Within r2SCAN+rVV10, a 6-atom Cu cluster on TiN(111) terminated by a complete O layer at the positions of the next N layer (lowest-energy structure found, unreacted with the surface) (remark: this method missed its lab check; an idealized termination) is found to have a binding energy per atom relative to isolated adatoms (positive = bound) of 0.78 eV, a single-atom removal energy, referenced to an isolated adatom on the surface of 1.42 eV, a ΔE per atom relative to bulk metal of 1.36 eV, an average binding energy per atom of the supported cluster, free-atom reference (positive = bound) of 2.78 eV, a splitting energy into 4-atom + 2-atom adsorbed clusters of 2.13 eV and a splitting energy into 3-atom + 3-atom adsorbed clusters of 1.70 eV.